Calculated properties

- GaAs, O-Zn pair (OAs–ZnGa), in its lowest form at each charge: DFT-r2SCAN lowest principal value of the force dipole tensor at defect charge q = 0 (positive when it dilates the crystal) -10.5 eV, intermediate eigenvalue of the elastic dipole tensor in charge state 0 (positive for lattice expansion) -10.5 eV, maximum eigenvalue of the elastic dipole tensor Pij for q = 0 (positive = expansive) -2.1 eV
- BN (space group F-43m), S on N's site next to Si on B's site, in its lowest form at each charge: DFT-HSE06 (remark: the pair may not be bound; not checked against measurements) lowest principal value of the defect elastic dipole, q = +1, Fermi energy at the valence-band maximum (expansion positive) 36.4 eV, elastic dipole P_mid (intermediate eigenvalue, positive for outward expansion of the crystal), charge +1, EF = VBM 45.4 eV, largest principal value of the elastic dipole tensor in charge state +1 with the Fermi level at the VBM (positive for lattice expansion) 45.4 eV
- baddeleyite (ZrO2), Cl-Nb pair (ClO–NbZr), in its lowest form at each charge: DD-r2SCAN (remark: the supercell may bias an open shell's anisotropy; not checked against measurements) lowest principal value of the force dipole tensor at defect charge q = 0 (positive when it dilates the crystal) -3.4 eV, intermediate eigenvalue of the elastic dipole tensor in charge state 0 (positive for lattice expansion) 4.0 eV, maximum eigenvalue of the elastic dipole tensor Pij for q = 0 (positive = expansive) 18.7 eV
- GaN, Ca-Mn pair (CaGa–MnGa), in its lowest form at each charge: DD-r2SCAN (remark: not checked against measurements) lowest principal value of the defect elastic dipole, q = +1, Fermi energy at the valence-band maximum (expansion positive) 7.7 eV, elastic dipole P_mid (intermediate eigenvalue, positive for outward expansion of the crystal), charge +1, EF = VBM 13.3 eV, largest principal value of the elastic dipole tensor in charge state +1 with the Fermi level at the VBM (positive for lattice expansion) 15.6 eV
- HfSiO4 (space group I41/amd), Fe on Hf's site, in its lowest form at each charge: DD-r2SCAN (remark: the supercell may bias an open shell's anisotropy; not checked against measurements) lowest principal value of the defect elastic dipole, q = -1, Fermi energy at the valence-band maximum (expansion positive) -5.6 eV, elastic dipole P_mid (intermediate eigenvalue, positive for outward expansion of the crystal), charge -1, EF = VBM -5.6 eV, largest principal value of the elastic dipole tensor in charge state -1 with the Fermi level at the VBM (positive for lattice expansion) -0.6 eV
- 4H-SiC (space group P6_3mc), B-Cl pair (BC–ClC), in its lowest form at each charge: DFT-HSE06 (remark: not checked against measurements) lowest principal value of the defect elastic dipole, q = +2, Fermi energy at the valence-band maximum (expansion positive) 14.5 eV, elastic dipole P_mid (intermediate eigenvalue, positive for outward expansion of the crystal), charge +2, EF = VBM 25.1 eV, largest principal value of the elastic dipole tensor in charge state +2 with the Fermi level at the VBM (positive for lattice expansion) 25.6 eV
- rhombohedral LaAlO3 (space group R-3c), Ca incorporated on the La sublattice (CaLa), in its lowest form at each charge: DD-r2SCAN (remark: rough, as the host's stress is far from linear; the supercell may bias an open shell's anisotropy; not checked against measurements) lowest principal value of the defect elastic dipole, q = +1, Fermi energy at the valence-band maximum (expansion positive) -10.6 eV, elastic dipole P_mid (intermediate eigenvalue, positive for outward expansion of the crystal), charge +1, EF = VBM 2.6 eV, largest principal value of the elastic dipole tensor in charge state +1 with the Fermi level at the VBM (positive for lattice expansion) 3.9 eV
- cubic diamond (C), Ge-Mg pair (GeC–MgC), in its lowest form at each charge: DFT-r2SCAN lowest principal value of the force dipole tensor at defect charge q = 0 (positive when it dilates the crystal) 16.3 eV, intermediate eigenvalue of the elastic dipole tensor in charge state 0 (positive for lattice expansion) 66.7 eV, maximum eigenvalue of the elastic dipole tensor Pij for q = 0 (positive = expansive) 66.7 eV